DFT results

hybrid DFT (HSE06) run on zinc-blende SiGe (space group F-43m), vacancy of Si next to interstitial O, an ordered alloy, net spin 1 μB at charge -1 and 0 μB at charge -2 (remark: the same atoms are lower as another defect) finished: charge-state transition level (−/2−) referenced to the VBM = 0.86 eV, charge-state transition level (−/2−) under the CBM = 0.23 eV
PBEsol on HSE06 geometries run on SiO2/Si(001) (biaxial strain: 1.5%, compressive), Si vacancy (charge -1; spin moment 1 μB; 7.7 Å into the Si from the interface; nearest its centre are Si at 1.2 Å, Si at 2.1 Å and Si at 2.1 Å) in a stack (remark: atoms' shifts narrowly missed their lab check; one small model of the interface) finished: defect-induced initial-state Si 2p CLS of a single atom at 1.2 Å from the centre of the defect = 0.73 eV, defect-induced ΔE_B(Si 2p) (initial state, one atom 2.1 Å from the defect center, 3rd highest of 3 distinct values there) = -0.45 eV, initial-state contribution to the defect-induced Si 2p binding-energy shift ΔE_B of an individual atom 2.1 Å from the defect center (algebraically 2nd highest of 3 distinct shifts at that distance) = -0.13 eV, initial-state Si 2p BE shift due to the defect for the atom with the highest of 3 distinct values 2.1 Å from its center = -0.06 eV, initial-state ΔBE(Si 2p) due to the defect (single atom, lower ΔBE of 2 site types 3.5 Å from defect center) = -0.45 eV, defect-induced initial-state Si 2p binding-energy shift averaged over 2 atoms 3.5 Å from the defect center (higher-valued of 2 site types at that distance) = -0.10 eV